{"compound": "reaction Mo(C6H6)2* → Mo(cyclo[CCHCHCHCHCH])(C6H6)* + H* on Si-terminated Mo3Si(110)", "method": "harmonic transition-state theory on r2SCAN+rVV10//rev-vdW-DF2", "remark": "the same calculation in rev-vdW-DF2 missed its lab check on barriers; the barrier may be too low, as DFT didn't follow the whole path", "log10 of the reaction probability per collision from the gas (300 °C)": -0.4}